When Na2Y2O(BO3)2 (P21/c) (at 300 K) is calculated with r²SCAN, the mode-heat-capacity-weighted average anharmonic linewidth as a percentage of frequency is 3.3.
When AuRbSe (Cmcm, no. 63) is calculated with r2SCAN+rVV10, the unsigned quadrupole coupling constant (QCC) of Au is 644 MHz and the highest Au NQR frequency is 322 MHz.